DFT results

bare AlN(10-10), surface Al atom (bonded to 3 N, and to Cl of the adsorbate; 0.1 Å above the adsorbate-free surface's top heavy atom) beside reacted MoO2Cl2 (split into ClMoO2 (on Al and N) and Cl (on Al)), coverage 1.08 per nm²
functional: r2SCAN+rVV10
remark: other products may be lower
shortest Al-N bond distance: 1.79 Å
length of the longest aluminum–nitrogen bond: 1.95 Å
surface–adsorbate Al–Cl bond length: 2.14 Å

amorphous Al2O3 with 7.2 OH per nm², Al atom (in C6H19AlN3; bonded to 3 N, and to O of the surface) of reacted Al(NMe2)3 (turned into C6H19AlN3 (with H from the slab, on Al and O)), coverage 0.90 per nm²
functional: r2SCAN+rVV10
remark: one small patch, and a learned potential made the glass; the surface is metastable, as it has a lower form; other products may be lower
shortest Al-N bond distance: 1.81 Å
length of the longest aluminum–nitrogen bond: 1.99 Å
interatomic distance of the Al-O bond (adsorbate to substrate): 1.75 Å
height relative to the topmost heavy atom of the surface before adsorption: 0.4 Å